HISS gives the (001) surface of TlAt [Fm-3m] (10.5 Å film) a calculated smallest direct gap of 2.689 eV.
HSE06+D3 predicts that a free-standing 2D crystal of Sb$_2$AsSe$_2$ [C2/m] (number of layers: 2) has a calculated smallest direct gap of 1.065 eV.
vdW-DF2 predicts that YAgSnTe$_3$ [P2$_1$/m] has a calculated smallest direct gap of 1.071 eV.
HISS predicts that the (010) surface of CsPbAs [R3m] (19.6 Å film) has a calculated smallest direct gap of 1.016 eV.